Y6FeAs2 (space group P-62m) by PBEsol+DMFT → calculated bandgap 0.00 eV
NbCoNi2Al4 (space group P4/mmm) by DFT-PBEsol → magnetic moment 0.11 Bohr magnetons per atom